{"formula": "SmSF", "sg": "R-3m", "xc": "r2SCAN meta-GGA", "largest on-site spin moment [μ_B]": 5.031}